Q: What does r2SCAN give for Ga2Al3Sb5 in Imm2, #44 (-2.25% biaxial strain in the (100) plane, other dimensions held)?
A: The hole mass (harmonic mean over directions) is 0.182 m_e, the energy relative to the unstrained cell is 13.33 meV/atom and the mean in-plane stress, positive in tension is -3.348 GPa.

Q: What does r2SCAN give for Li2ScYS4 in C2/m, #12 (on the lattice of Li2ScBiS4) (remark: doubtful)?
A: The hole mass (harmonic mean over directions) is 0.978 m_e.

Q: What does PBE give for Rb2HI in P4/mmm, #123 (at 1 GPa)?
A: The hole mass (harmonic mean over directions) is 0.828 m_e.

Task: estimate the rev-vdW-DF2 result for AsI3 in R-3 (at 0.5 GPa).
Answer: hole mass (harmonic mean over directions) 0.856 m_e

Q: What does PBEsol give for La3AlO6 in Pm, #6 (remark: doubtful: it relaxed to a cell whose proportions differ from the given one's by over 8%)?
A: The hole mass (harmonic mean over directions) is 2.482 m_e.

Q: What does PBE give for RbCuMnS2 in I-4m2, #119 (-4.5% biaxial strain in the (001) plane, other dimensions held) (remark: doubtful: the gap is so narrow that the bands may be inverted)?
A: The hole mass (harmonic mean over directions) is 0.645 m_e.

Q: What does PBEsol give for PbB2SiO6 in R-3, #148 (on the lattice of PbB2GeO6) (remark: doubtful)?
A: The hole mass (harmonic mean over directions) is 1.686 m_e.

Q: What does r2SCAN give for CaLa2Te4 in I-42d, #122 (remark: doubtful)?
A: The hole mass (harmonic mean over directions) is 0.449 m_e.